Simulation summary

Compound	Space group	System	Functional	Remark	Result
Rh_i in amorphous La2O3	-	charge +2, Fermi level at mid-gap, mean over cells' lowest sites	HSE06 on r2SCAN geometries	not checked against measurements; a learned potential made the glass; the glass settled further in some cells	formation energy with μ_Rh set to the energy of an isolated Rh atom -3.40 eV
iridium oxide	P42/mnm	platinum replacing oxygen	PBEsol on r2SCAN geometries	not checked against measurements	dissolution energy of Pt with bulk Pt and O2 as reference states 6.87 eV
Nb4N3	I4/mmm	cadmium replacing niobium, the lowest of the inequivalent sites, rich limits set by the pure elements or spontaneous vacancies, ignoring other compounds	RPBE on r2SCAN geometries	not checked against measurements	defect formation energy of dissolved Cd, Nb-rich chemical potentials, bulk Cd reference 3.25 eV; defect formation energy of dissolved Cd, N-rich chemical potentials, bulk Cd reference 1.88 eV
Ti2AlN	P63/mmc	platinum interstitial defect	PBEsol on r2SCAN geometries	not checked against measurements	heat of solution of Pt from bulk platinum 0.36 eV
zirconium disilicide	Cmcm	rhodium replacing silicon, the lowest of the inequivalent sites	r2SCAN	not checked against measurements	heat of solution of rhodium (references: bulk Rh and bulk Si) -0.48 eV
an extra Pt atom in amorphous Si2N2O	-	charge -1, Fermi level at mid-gap, mean over cells' lowest sites	PBEsol on r2SCAN geometries	not checked against measurements; a learned potential made the glass	incorporation energy with respect to bulk Pt 2.45 eV; formation energy with μ_Pt set to the energy of an isolated Pt atom -3.96 eV
Rh_i in amorphous GeSe	-	charge 0, mean over cells' lowest sites	HSE06 on r2SCAN geometries	not checked against measurements; a learned potential made the glass	formation energy with μ_Rh set to the energy of an isolated Rh atom -5.51 eV
niobium nitride	P-6m2	tantalum interstitial defect	optB86b-vdW on r2SCAN geometries	not checked against measurements; the whole cell distorts, so it may depend on the cell's size; it pushes an atom of Nb off its site	heat of solution of Ta from bulk tantalum 11.23 eV